ordered Al₀.₂₅In₀.₇₅N (Pm-3m) was studied in HSE (remark: doubtful: the cell and its end members may not have kept one structure), where its InN–AlN mixing energy (Fm-3m endmembers as reference) equals 200.5 meV/atom.